First-principles data

LaInBiSb (C2/m), (311) surface; r2SCAN+rVV10; work function φ 3.95 eV
Ir2InP (iridium indium phosphide) (Pmmn, No. 59), (001) surface plane; r²SCAN; work function φ 3.74 eV
LiPd2As (lithium palladium arsenide) (Fm-3m, No. 225), (110) surface plane; GGA-PBEsol; work function φ 4.16 eV
intermetallic CoNi8(301) slab (I4/mmm, No. 139); r²SCAN; work function φ 4.94 eV
Zr5Pb2Te (zirconium lead telluride) (Cmcm, No. 63), (312) surface plane; r2SCAN+rVV10; work function φ 3.72 eV
Zr8Re (C2/m), (10-1) surface; r²SCAN; work function φ 3.36 eV
Ta6O (P-1), (01-1) surface; r²SCAN; work function φ 3.83 eV
LaOsGe3 (I4mm), (100) surface; r2SCAN+rVV10; work function φ 4.21 eV
LaSnF (lanthanum tin fluoride) (P4/nmm, No. 129), (101) surface plane; r²SCAN; work function φ 3.37 eV
ThSnS (thorium tin sulfide) (P4/nmm, No. 129), (001) surface plane; r2SCAN+rVV10; work function φ 3.33 eV
CsRb8AuO (cesium rubidium gold oxide) (Cmcm, No. 63), (010) surface plane; r²SCAN; work function φ 1.97 eV
tetragonal palladium oxide(101) slab (P4_2/mmc, No. 131); r²SCAN; work function φ 5.22 eV
Ni2B (I4/mcm), (112) surface, no spin; r²SCAN; work function φ 4.88 eV
Cu3Se4 (copper selenide) (P-3m1, No. 164), (01-13) surface plane; r2SCAN+rVV10; work function φ 5.36 eV
intermetallic LiZnGa(11-24) slab (P6_3/mmc, No. 194); r²SCAN; work function φ 3.84 eV
Co3Be3SiB2(10-11) slab (P-62m, No. 189), no spin; GGA-PBEsol; work function φ 4.88 eV